Relaxed structures from a DFT study of these cases:
- an In dangling bond (backed by two P and one O) with added F near the interface of Al2O3 on In-terminated InP(001)
- an In dangling bond (backed by two P and one O) near the interface of Al2O3 on In-terminated InP(001)

They can include metastable forms and reference structures, such as a clean host or a free molecule. Learned potentials proposed many of the starting structures, and made any amorphous part.

A periodic cell (Al58FH2In56O98P48, net moment 1 μB), relaxed in HSE06:
263
Lattice="11.8136 0 0 0 11.8136 0 0.3338 0.4991 31.6408" pbc="T T T"
In 6.429 5.712 0.005
In 0.51 0.127 0.068
In 8.967 3.05 0.136
O 7.863 10.809 0.102
In 2.74 3.316 0.227
In 11.478 6.298 0.165
In 6.061 0.01 0.432
In 8.912 9.214 0.903
In 2.924 9.076 0.971
P 4.513 4.745 1.557
P 7.409 1.758 1.69
P 10.264 4.641 1.688
P 1.537 1.707 1.813
P 1.345 7.41 1.833
P 7.307 7.47 1.778
P 10.631 10.765 1.856
P 4.542 10.605 2.037
In 5.898 3.258 3.128
In 8.954 0.292 3.198
In 11.799 3.187 3.163
In 3.05 6.072 3.203
In 8.837 6.082 3.261
In 11.847 9.098 3.309
In 2.967 0.308 3.365
In 5.968 8.968 3.378
P 1.51 4.632 4.647
P 4.547 1.752 4.708
P 10.36 1.762 4.729
P 7.369 4.614 4.749
P 10.35 7.574 4.716
P 7.49 10.559 4.685
P 4.398 7.565 4.797
P 1.539 10.552 4.774
In 2.963 3.154 6.113
In 6.001 0.225 6.175
In 11.817 0.226 6.181
In 8.909 3.2 6.226
In 0.069 6.127 6.169
In 5.954 6.129 6.23
In 8.912 9.075 6.203
In 3.001 9.123 6.269
P 1.495 1.679 7.628
P 7.473 1.683 7.685
P 10.406 4.677 7.678
P 1.492 7.642 7.68
P 7.422 7.619 7.699
P 4.511 10.601 7.688
P 10.371 10.557 7.676
P 4.316 4.512 7.844
F 3.264 3.47 8.919
In 8.946 0.229 9.18
In 3.022 0.287 9.152
In 6.064 3.161 9.201
In 11.909 3.204 9.151
In 2.968 6.25 9.203
In 8.951 6.169 9.157
In 5.972 9.127 9.177
In 11.852 9.122 9.17
P 10.426 1.72 10.638
P 7.487 4.703 10.647
P 1.526 10.606 10.622
P 4.534 1.701 10.671
P 1.484 4.743 10.672
P 4.514 7.641 10.662
P 10.403 7.635 10.66
P 7.462 10.575 10.655
In 6.006 0.25 12.133
In 3.004 3.227 12.056
In 8.962 3.215 12.105
In 5.996 6.154 12.145
In 2.969 9.094 12.076
In 8.917 9.088 12.128
In 11.874 0.24 12.153
In 11.846 6.167 12.184
P 4.472 10.549 13.497
P 1.52 1.797 13.578
P 7.481 1.773 13.575
P 4.489 4.662 13.573
P 7.501 7.595 13.648
P 1.523 7.662 13.635
P 10.362 10.566 13.614
P 10.398 4.658 13.652
In 3.039 0.266 14.911
In 3.012 6.127 15.038
In 5.992 9.169 14.977
In 8.926 0.298 15.068
In 5.951 3.188 15.063
In 11.775 9.053 15.125
In 11.856 3.202 15.167
In 8.954 6.087 15.182
P 4.645 1.488 16.449
P 4.607 7.59 16.441
P 1.42 10.759 16.377
P 7.288 10.769 16.465
P 10.407 1.664 16.645
P 7.425 4.586 16.637
P 1.577 4.706 16.586
P 10.5 7.463 16.733
In 2.963 9.12 17.443
In 8.812 9.113 17.539
In 3.042 2.937 17.658
In 6.313 6.434 17.966
In 0.312 0.451 18.17
In 8.823 2.98 18.158
O 1.486 7.955 18.358
In 6.038 0.346 18.453
In 0.492 6.162 18.458
O 7.288 8.107 18.594
O 1.495 2.037 18.776
O 7.755 1.402 19.144
O 4.412 3.311 19.162
H 9.582 4.042 19.288
O 2.683 10.131 19.305
O 8.616 10.223 19.353
O 3.329 5.971 19.68
Al 1.307 8.997 19.748
O 4.31 0.671 19.754
O 5.628 10.25 19.807
O 0.66 4.589 19.905
Al 7.126 9.289 19.916
Al 4.555 4.813 20.009
O 6.026 5.821 19.96
O 11.419 9.345 20.006
O 11.504 11.791 20.082
Al 1.091 2.914 20.238
Al 10.083 10.647 20.326
Al 3.967 10.836 20.322
O 11.698 6.936 20.619
Al 4.351 2.222 20.745
Al 7.929 1.413 20.957
O 11.381 2.459 21.008
O 6.219 2.172 21.125
O 2.239 8.316 21.1
O 2.562 2.921 21.229
Al 3.037 6.787 21.154
O 9.494 0.44 21.332
Al 0.392 5.485 21.392
O 7.122 8.22 21.378
Al 6.158 6.703 21.533
Al 10.941 8.328 21.497
O 4.713 4.001 21.592
O 9.538 9.527 21.598
O 8.498 3.05 21.696
Al 11.339 0.788 21.791
O 3.152 10.637 21.983
Al 10.222 3.243 22.134
Al 6.658 3.662 22.125
O 2.056 5.63 22.137
O 4.496 6.886 22.137
O 7.27 11.953 22.141
O 4.242 1.156 22.34
O 10.874 4.877 22.4
O 1.205 0.892 22.546
O 6.876 5.428 22.547
Al 3.019 4.061 22.592
O 9.828 7.375 22.628
Al 2.128 9.245 22.623
Al 8.436 8.555 22.672
O 0.311 9.039 22.68
Al 5.916 1.061 22.811
Al 8.916 11.511 23.006
Al 2.819 12.122 22.991
O 10.812 11.449 23.196
O 10.93 2.288 23.45
O 6.457 2.662 23.571
Al 10.193 6.012 23.649
O 1.567 3.707 23.766
O 2.851 8.088 23.78
O 8.503 9.97 23.847
O 4.099 4.734 23.874
Al 0.984 2.023 23.953
Al 3.778 6.547 23.975
O 7.567 7.698 24.018
Al 11.735 10.208 23.971
O 8.778 1.098 24.16
Al 7.17 6.01 24.245
O 1.751 10.316 24.228
O 8.874 5.19 24.45
O 2.744 1.209 24.542
O 6.101 0.424 24.586
O 11.666 6.345 24.596
Al 7.276 1.726 24.797
Al 1.133 5.091 24.864
O 5.273 6.838 24.859
Al 10.231 1.641 25.11
Al 2.361 8.956 25.242
Al 8.136 8.953 25.282
O 12.016 1.423 25.415
Al 4.984 4.541 25.388
O 6.723 4.753 25.414
O 2.566 5.942 25.382
O 10.96 9.561 25.41
O 6.325 9.567 25.588
O 9.406 7.587 25.752
Al 8.454 4.13 25.903
Al 11.322 7.758 25.87
O 10.155 3.322 25.984
Al 5.373 8.163 26.049
Al 3.647 1.387 26.06
O 4.561 2.956 26.131
Al 6.044 11.243 26.062
O 7.774 2.494 26.239
O 0.995 4.28 26.45
O 1.206 8.307 26.375
O 3.692 8.744 26.354
O 9.69 0.469 26.502
O 4.535 11.817 26.746
O 8.558 9.724 26.885
Al 10.233 10.519 26.88
Al 0.713 0.975 26.998
O 4.459 5.317 27.005
Al 2.578 5.083 27.137
Al 11.373 3.591 27.243
O 11.058 6.537 27.201
Al 9.294 6.645 27.234
O 6.528 7.454 27.244
O 12.026 11.175 27.24
O 2.353 1.431 27.306
O 8.604 5.053 27.44
O 6.899 12.089 27.413
Al 8.385 1.296 27.596
Al 2.565 8.081 27.738
Al 4.771 3.642 27.889
O 11.508 1.997 28.049
O 1.896 6.423 28.105
Al 7.638 8.862 28.243
Al 5.52 6.323 28.258
O 3.033 3.79 28.362
O 10.788 9.428 28.417
O 4.126 7.543 28.527
Al 5.355 12.175 28.533
O 4.851 2.077 28.629
O 6.119 4.627 28.637
Al 12.058 6.134 28.557
O 6.074 9.68 28.628
O 8.816 7.476 28.655
O 8.522 2.687 28.755
O 11.648 4.431 28.82
O 1.975 9.526 28.842
Al 0.384 10.367 28.769
Al 3.033 1.923 28.934
Al 7.844 4.261 28.907
O 9.184 12.142 29.051
O 3.662 11.947 29.331
Al 10.643 1.222 29.42
Al 5.149 8.549 29.555
Al 9.988 8.402 29.669
O 8.461 9.548 29.744
O 11.458 7.113 29.811
O 6.078 7.082 29.934
O 11.774 11.71 29.9
Al 3.003 10.501 29.954
Al 8.013 11.207 29.984
O 6.417 12.031 30.023
O 1.711 2.148 30.141
Al 0.545 3.491 30.174
O 8.082 4.829 30.621
O 10.881 2.492 30.721
O 4.144 9.365 30.696
H 4.253 3.041 30.848
O 1.258 4.728 31.205
O 10.338 8.429 31.424
O 2.103 10.834 31.419

A periodic cell (Al58FH2In56O98P48, charge -1), relaxed in HSE06:
263
Lattice="11.8136 0 0 0 11.8136 0 0.3338 0.4991 31.6408" pbc="T T T"
In 6.439 5.716 0.01
In 0.52 0.125 0.077
O 7.883 10.816 0.098
In 8.986 3.065 0.154
In 2.757 3.321 0.237
In 11.492 6.325 0.172
In 6.085 0.025 0.434
In 8.929 9.223 0.914
In 2.943 9.09 0.982
P 4.526 4.747 1.553
P 7.424 1.77 1.699
P 10.298 4.654 1.686
P 1.55 1.71 1.816
P 1.366 7.421 1.841
P 7.322 7.48 1.769
P 10.647 10.774 1.855
P 4.556 10.633 2.032
In 5.902 3.267 3.148
In 8.975 0.301 3.211
In 11.828 3.199 3.183
In 3.073 6.076 3.219
In 8.857 6.089 3.256
In 0.055 9.12 3.321
In 2.984 0.329 3.387
In 5.982 8.991 3.371
P 4.541 1.78 4.742
P 10.378 1.773 4.733
P 1.555 4.623 4.668
P 7.383 4.64 4.724
P 10.367 7.59 4.698
P 7.508 10.568 4.683
P 4.432 7.583 4.778
P 1.559 10.568 4.791
In 0.082 6.13 6.146
In 6.006 0.229 6.176
In 11.864 0.275 6.206
In 2.988 3.178 6.223
In 8.887 3.202 6.21
In 5.972 6.139 6.236
In 8.919 9.067 6.21
In 3.01 9.098 6.271
P 10.402 4.678 7.604
P 10.393 10.572 7.644
P 1.503 1.74 7.707
P 7.444 1.702 7.694
P 4.475 4.66 7.667
P 1.518 7.602 7.687
P 7.465 7.597 7.702
P 4.517 10.589 7.68
In 3.001 0.248 9.141
In 11.861 9.12 9.143
In 8.923 0.199 9.156
In 5.933 3.183 9.151
In 11.796 3.26 9.233
In 3.034 6.142 9.153
In 8.997 6.085 9.223
In 5.98 9.086 9.151
P 10.406 1.622 10.637
P 4.481 1.7 10.63
P 1.599 4.68 10.629
P 7.367 4.678 10.615
P 4.498 7.616 10.631
P 10.399 7.693 10.639
P 1.531 10.577 10.621
P 7.432 10.564 10.637
F 10.397 4.664 10.664
In 9.011 3.285 12.001
In 11.868 0.197 12.146
In 6.003 0.275 12.103
In 3.021 3.197 12.09
In 5.965 6.146 12.132
In 11.783 6.056 12.052
In 2.956 9.045 12.066
In 8.908 9.102 12.116
P 7.498 1.797 13.523
P 4.468 10.542 13.458
P 1.505 1.772 13.58
P 4.488 4.65 13.595
P 1.484 7.599 13.581
P 7.498 7.58 13.632
P 10.353 10.55 13.63
P 10.398 4.64 13.695
In 3.037 0.238 14.895
In 5.986 9.164 14.944
In 8.902 0.308 15.035
In 5.969 3.162 15.043
In 2.984 6.122 15.016
In 11.784 9.011 15.089
In 11.848 3.186 15.176
In 8.951 6.075 15.18
P 4.642 1.472 16.436
P 4.602 7.581 16.418
P 1.412 10.733 16.363
P 7.281 10.761 16.45
P 10.396 1.641 16.645
P 7.417 4.573 16.639
P 1.579 4.69 16.588
P 10.495 7.458 16.734
In 2.958 9.103 17.428
In 8.807 9.111 17.521
In 3.048 2.925 17.646
In 6.304 6.43 17.948
In 8.823 2.974 18.145
In 0.312 0.438 18.152
In 6.039 0.338 18.428
In 0.469 6.151 18.432
O 1.495 7.929 18.363
O 7.288 8.097 18.586
O 1.501 2.02 18.773
O 7.752 1.391 19.14
O 4.418 3.295 19.16
H 9.583 4.018 19.295
O 2.688 10.114 19.3
O 8.621 10.209 19.351
O 3.35 5.961 19.678
Al 1.315 8.979 19.742
O 4.319 0.657 19.754
O 5.629 10.23 19.81
O 0.666 4.582 19.898
Al 7.129 9.276 19.906
Al 4.571 4.799 20
O 6.04 5.809 19.955
O 11.429 9.334 20.008
O 11.51 11.778 20.074
Al 1.099 2.907 20.228
Al 10.09 10.633 20.316
Al 3.973 10.821 20.313
O 11.701 6.928 20.623
Al 4.356 2.209 20.737
Al 7.935 1.402 20.947
O 11.392 2.449 21.008
O 6.225 2.162 21.126
Al 3.049 6.777 21.146
O 2.247 8.304 21.1
O 2.567 2.912 21.225
O 9.501 0.432 21.326
Al 0.402 5.476 21.383
O 7.132 8.209 21.374
Al 6.167 6.692 21.524
Al 10.95 8.32 21.496
O 4.722 3.993 21.588
O 9.548 9.522 21.598
O 8.505 3.04 21.695
Al 11.35 0.771 21.773
O 3.158 10.63 21.98
Al 10.231 3.233 22.129
Al 6.666 3.654 22.121
O 2.067 5.622 22.132
O 4.506 6.881 22.135
O 7.279 11.946 22.138
O 4.248 1.151 22.34
O 10.884 4.868 22.395
O 1.211 0.883 22.543
O 6.885 5.421 22.544
Al 3.029 4.054 22.585
O 9.835 7.368 22.63
Al 2.136 9.237 22.618
Al 8.444 8.548 22.668
O 0.319 9.03 22.682
Al 5.924 1.057 22.803
Al 8.926 11.504 22.998
Al 2.826 12.116 22.988
O 10.822 11.443 23.189
O 10.937 2.293 23.456
O 6.466 2.657 23.568
Al 10.204 6.002 23.644
O 1.577 3.7 23.763
O 2.86 8.083 23.778
O 8.511 9.964 23.843
Al 0.987 2.017 23.947
O 4.108 4.728 23.869
Al 3.787 6.542 23.967
O 7.575 7.692 24.017
Al 11.744 10.204 23.968
O 8.79 1.09 24.154
Al 7.182 6.003 24.241
O 1.759 10.31 24.227
O 8.884 5.184 24.448
O 2.752 1.202 24.539
O 6.111 0.418 24.581
O 11.674 6.336 24.595
Al 7.288 1.718 24.789
Al 1.142 5.083 24.86
O 5.279 6.832 24.857
Al 10.239 1.639 25.107
Al 2.369 8.95 25.239
Al 8.144 8.948 25.279
O 12.025 1.416 25.412
Al 4.991 4.542 25.385
O 6.731 4.751 25.412
O 2.574 5.936 25.378
O 10.968 9.556 25.407
O 6.331 9.562 25.583
O 9.415 7.583 25.753
Al 8.463 4.125 25.903
Al 11.329 7.752 25.869
O 10.163 3.319 25.986
Al 5.38 8.158 26.047
Al 3.656 1.384 26.057
O 4.568 2.954 26.127
Al 6.053 11.239 26.058
O 7.785 2.488 26.23
O 1.004 4.274 26.446
O 1.214 8.301 26.371
O 3.699 8.739 26.352
O 9.698 0.464 26.497
O 4.544 11.813 26.74
O 8.565 9.721 26.879
Al 10.243 10.516 26.877
Al 0.722 0.971 26.995
O 4.467 5.315 27.004
Al 2.586 5.079 27.135
Al 11.383 3.587 27.243
O 11.067 6.532 27.202
Al 9.303 6.642 27.236
O 6.535 7.45 27.241
O 12.038 11.17 27.236
O 2.362 1.427 27.303
O 8.611 5.052 27.439
O 6.909 12.084 27.408
Al 8.395 1.293 27.593
Al 2.573 8.078 27.738
Al 4.779 3.638 27.886
O 11.514 1.991 28.043
O 1.903 6.419 28.102
Al 7.642 8.864 28.24
Al 5.529 6.321 28.26
O 3.042 3.785 28.356
O 10.796 9.428 28.411
O 4.132 7.539 28.527
Al 5.367 12.169 28.533
O 4.859 2.072 28.623
O 6.126 4.624 28.635
Al 12.065 6.13 28.562
O 6.074 9.676 28.618
O 8.519 2.685 28.744
O 8.823 7.479 28.653
O 11.66 4.426 28.819
O 1.983 9.522 28.84
Al 0.393 10.366 28.768
Al 3.041 1.918 28.935
Al 7.852 4.26 28.911
O 9.198 12.145 29.047
O 3.673 11.94 29.326
Al 10.659 1.221 29.423
Al 5.156 8.546 29.555
Al 9.994 8.408 29.666
O 8.466 9.553 29.733
O 11.462 7.112 29.811
O 6.089 7.081 29.929
O 11.785 11.706 29.899
Al 3.011 10.497 29.956
Al 8.028 11.213 29.985
O 6.431 12.03 30.02
O 1.713 2.137 30.13
Al 0.56 3.489 30.178
O 8.095 4.83 30.62
O 10.89 2.495 30.718
O 4.154 9.363 30.697
H 4.246 3.034 30.835
O 1.282 4.728 31.193
O 10.359 8.455 31.415
O 2.112 10.833 31.417

A periodic cell (Al58FH2In56O98P48, charge -1), relaxed in HSE06:
263
Lattice="11.8136 0 0 0 11.8136 0 0.3338 0.4991 31.6408" pbc="T T T"
In 6.43 5.72 0.015
In 0.509 0.127 0.085
O 7.877 10.818 0.104
In 8.981 3.072 0.157
In 2.751 3.331 0.245
In 11.48 6.326 0.175
In 6.076 0.025 0.438
In 8.924 9.228 0.924
In 2.936 9.096 0.987
P 4.521 4.754 1.566
P 7.417 1.775 1.695
P 10.288 4.659 1.696
P 1.543 1.716 1.816
P 1.359 7.422 1.834
P 7.317 7.482 1.774
P 10.641 10.776 1.872
P 4.551 10.634 2.04
In 8.96 0.311 3.214
In 11.824 3.202 3.188
In 5.909 3.272 3.152
In 3.06 6.087 3.224
In 8.847 6.094 3.268
In 0.049 9.105 3.325
In 2.975 0.335 3.387
In 5.978 8.989 3.377
P 4.547 1.779 4.731
P 10.364 1.783 4.735
P 1.541 4.635 4.673
P 7.385 4.64 4.744
P 10.363 7.581 4.719
P 7.497 10.574 4.686
P 4.421 7.59 4.785
P 1.556 10.557 4.779
In 5.98 0.216 6.187
In 11.84 0.251 6.173
In 3.01 3.199 6.195
In 8.907 3.221 6.243
In 5.943 6.128 6.237
In 11.873 6.108 6.183
In 8.927 9.093 6.208
In 3.019 9.124 6.285
P 1.528 1.71 7.605
P 7.439 1.702 7.669
P 10.426 4.649 7.704
P 4.468 4.659 7.703
P 1.516 7.606 7.666
P 7.431 7.629 7.677
P 4.484 10.623 7.715
P 10.392 10.576 7.676
In 8.936 6.147 9.135
In 11.849 9.068 9.15
In 8.894 0.223 9.159
In 2.934 0.315 9.238
In 0.122 3.114 9.231
In 5.985 3.19 9.157
In 3.002 6.163 9.161
In 5.95 9.112 9.156
F 1.534 1.707 10.645
P 4.557 1.722 10.637
P 10.32 1.708 10.637
P 7.445 4.7 10.618
P 1.504 4.759 10.636
P 4.511 7.599 10.634
P 10.378 7.615 10.647
P 1.511 10.501 10.624
P 7.444 10.549 10.642
In 2.906 3.126 12.005
In 0.133 0.319 12.057
In 6.013 0.261 12.102
In 8.904 3.22 12.091
In 5.973 6.13 12.143
In 2.974 9.035 12.064
In 8.924 9.093 12.126
In 11.857 6.169 12.152
P 4.45 4.618 13.538
P 4.462 10.548 13.466
P 7.463 1.765 13.587
P 10.397 4.647 13.623
P 1.52 7.638 13.646
P 7.491 7.587 13.631
P 10.389 10.587 13.572
P 1.505 1.784 13.671
In 3.038 0.234 14.929
In 5.982 9.167 14.949
In 8.933 0.272 15.038
In 5.921 3.188 15.045
In 3.015 6.09 15.02
In 11.755 9.058 15.091
In 11.83 3.202 15.185
In 8.95 6.078 15.152
P 4.604 7.577 16.424
P 1.409 10.73 16.387
P 4.642 1.479 16.457
P 7.281 10.759 16.453
P 10.382 1.651 16.65
P 7.418 4.577 16.622
P 1.566 4.701 16.594
P 10.49 7.457 16.718
In 2.953 9.09 17.437
In 8.799 9.102 17.521
In 3.031 2.927 17.651
In 6.309 6.426 17.95
In 8.805 2.974 18.146
In 0.3 0.447 18.156
In 6.033 0.34 18.436
In 0.461 6.155 18.44
O 1.485 7.931 18.374
O 7.285 8.093 18.594
O 1.49 2.024 18.781
O 7.744 1.393 19.147
O 4.403 3.3 19.165
H 9.557 4.026 19.294
O 2.688 10.11 19.307
O 8.617 10.208 19.35
O 3.339 5.966 19.683
Al 1.309 8.986 19.749
O 4.31 0.659 19.762
O 5.627 10.234 19.813
O 0.655 4.585 19.905
Al 7.125 9.277 19.909
Al 4.559 4.803 20.004
O 6.031 5.809 19.957
O 11.423 9.339 20.016
O 11.499 11.783 20.077
Al 1.088 2.91 20.236
Al 10.081 10.635 20.319
Al 3.969 10.823 20.319
O 11.687 6.93 20.628
Al 4.346 2.213 20.742
Al 7.925 1.406 20.954
O 11.38 2.452 21.015
O 6.215 2.167 21.131
O 2.235 8.306 21.108
O 2.557 2.915 21.232
Al 3.039 6.781 21.153
O 9.491 0.434 21.332
Al 0.391 5.48 21.39
O 7.123 8.211 21.378
Al 6.157 6.695 21.526
Al 10.94 8.323 21.502
O 4.712 3.998 21.593
O 9.538 9.523 21.601
O 8.496 3.043 21.701
Al 11.339 0.774 21.778
O 3.15 10.633 21.986
Al 10.221 3.236 22.137
Al 6.655 3.658 22.126
O 2.056 5.625 22.138
O 4.497 6.884 22.139
O 7.268 11.951 22.144
O 4.239 1.157 22.346
O 10.874 4.871 22.402
O 1.2 0.886 22.548
O 6.875 5.424 22.548
Al 3.019 4.057 22.59
O 9.826 7.372 22.636
Al 2.126 9.241 22.626
Al 8.434 8.551 22.672
O 0.309 9.033 22.689
Al 5.914 1.061 22.809
Al 8.916 11.507 23.003
Al 2.817 12.12 22.991
O 10.812 11.446 23.194
O 10.927 2.296 23.462
O 6.456 2.661 23.574
Al 10.194 6.006 23.65
O 1.567 3.702 23.769
O 2.851 8.086 23.784
O 8.502 9.967 23.847
O 4.098 4.731 23.875
Al 0.977 2.02 23.951
Al 3.778 6.545 23.972
O 7.565 7.695 24.022
Al 11.733 10.207 23.974
O 8.78 1.093 24.16
Al 7.171 6.007 24.246
O 1.749 10.312 24.233
O 2.742 1.205 24.543
O 8.873 5.187 24.453
O 6.101 0.422 24.586
O 11.665 6.34 24.601
Al 7.278 1.722 24.794
Al 1.133 5.086 24.865
O 5.27 6.835 24.862
Al 10.23 1.642 25.113
Al 2.359 8.952 25.245
Al 8.134 8.951 25.282
O 12.015 1.418 25.416
Al 4.982 4.543 25.39
O 6.722 4.754 25.416
O 2.564 5.939 25.384
O 10.958 9.56 25.413
O 6.321 9.565 25.587
O 9.405 7.586 25.757
Al 8.453 4.129 25.908
Al 11.319 7.755 25.874
O 10.154 3.322 25.991
Al 3.647 1.386 26.061
O 4.559 2.956 26.131
Al 5.37 8.161 26.052
Al 6.044 11.242 26.062
O 7.776 2.492 26.235
O 1.204 8.304 26.377
O 3.689 8.741 26.358
O 9.689 0.468 26.502
O 0.995 4.277 26.451
O 4.535 11.815 26.744
O 8.554 9.725 26.883
Al 10.233 10.519 26.882
Al 0.713 0.973 27
O 4.458 5.317 27.008
Al 2.576 5.082 27.14
Al 11.374 3.59 27.248
O 11.057 6.535 27.206
Al 9.293 6.646 27.24
O 6.525 7.453 27.246
O 12.028 11.173 27.242
O 2.353 1.43 27.306
O 8.601 5.055 27.444
O 6.901 12.087 27.412
Al 8.386 1.296 27.598
Al 2.562 8.08 27.744
Al 4.77 3.64 27.891
O 11.506 1.994 28.047
O 1.892 6.422 28.108
Al 7.631 8.868 28.242
Al 5.519 6.324 28.265
O 3.033 3.787 28.36
O 10.785 9.432 28.416
O 4.122 7.541 28.533
Al 5.358 12.169 28.537
O 4.85 2.073 28.626
O 6.117 4.627 28.64
Al 12.054 6.133 28.567
O 6.062 9.68 28.618
O 8.511 2.689 28.749
O 8.812 7.483 28.656
O 11.651 4.429 28.824
O 1.973 9.525 28.846
Al 0.382 10.369 28.774
Al 3.032 1.919 28.937
Al 7.843 4.263 28.916
O 9.19 12.149 29.052
O 3.664 11.942 29.329
Al 10.65 1.225 29.428
Al 5.147 8.55 29.559
Al 9.982 8.412 29.671
O 8.453 9.557 29.736
O 11.448 7.113 29.815
O 6.08 7.085 29.934
O 11.776 11.71 29.906
Al 3.002 10.5 29.96
Al 8.021 11.216 29.991
O 6.423 12.032 30.024
O 1.708 2.141 30.135
Al 0.554 3.492 30.183
O 8.088 4.835 30.624
O 10.883 2.499 30.723
O 4.145 9.367 30.701
H 4.242 3.052 30.841
O 1.272 4.734 31.199
O 10.35 8.462 31.419
O 2.104 10.838 31.422
